First-principles data

Task: estimate the r²SCAN result for monoclinic SrCaYRuO6 in Pc.
Answer: density 5.20 g/cm³, energy above competing phases 17 meV/atom and cohesive energy 5.86 eV/atom

Task: estimate the the RPA on formation and cohesion (on r2SCAN's orbitals) result for monoclinic Sr3CaSi4O12 in C2.
Answer: formation energy by the RPA -3.23 eV per atom and cohesive energy by the RPA 5.90 eV per atom

Q: What does the RPA on the spins' coupling (on r2SCAN+U's orbitals) give for monoclinic Fe2P2O7 in P2_1/c (remark: too small to rank the orders)?
A: The lead of parallel spins by the RPA is -2 meV per magnetic atom.

Q: What does r²SCAN give for Sr2CoRuO6 in C2/m?
A: The largest atomic moment is 2.83 μB, the magnetisation is 0.00 T and the lead of parallel spins over the best other order is -72 meV per magnetic atom.

Task: estimate the r²SCAN result for SrRu2B2 in Fddd.
Answer: net magnetic moment 0.00 μB/atom

Task: estimate the r²SCAN result for orthorhombic Hf2ZrNi4Si4 in Immm.
Answer: bulk modulus 187 GPa

Task: estimate the r²SCAN result for the (001) surface of Pr4Mg5Ge6 in Cmc21.
Answer: surface energy 1.08 J/m2

Task: estimate the r2SCAN+U result for monoclinic NiSiO3 in C2/c.
Answer: bulk modulus 125 GPa

Task: estimate the r2SCAN+rVV10 result for the (101) surface of Au2I3Cl in P-1.
Answer: surface energy 0.22 J/m2

Task: estimate the r²SCAN result for HgBeSe2 in I-42d.
Answer: shear modulus 29 GPa and Young's modulus 76 GPa

Task: estimate the optB86b-vdW result for tetragonal HfCu in P4/nmm.
Answer: net magnetic moment 0.00 μB/atom

Q: What does AFQMC on cohesion (against r2SCAN) give for rhombohedral SrZrN2 in R-3m?
A: The correction by AFQMC to the cohesive energy is 0.11 eV per atom.

Task: estimate the HSE result for cubic Cd3MnS4 in P-43m.
Answer: net magnetic moment 0.00 μB/atom

Task: estimate the PBEsol+DMFT at 600 K, paramagnetic result for orthorhombic Ba2MnO4 in Pnma (double counting: following, bands: pbesol, kelvin: 600).
Answer: paramagnet's gap by DMFT 0.6 eV, paramagnet's largest lasting local moment along one axis by DMFT 2.83 μB and largest instantaneous local moment along one axis by DMFT 3.05 μB

Task: estimate the r2SCAN+U result for orthorhombic Cs2CoSiO4 in Cmc2_1.
Answer: bulk modulus 39 GPa

Q: What does r²SCAN give for the (103) face of tetragonal Hf3SiO8 in I-42m?
A: The surface energy is 1.63 J/m2.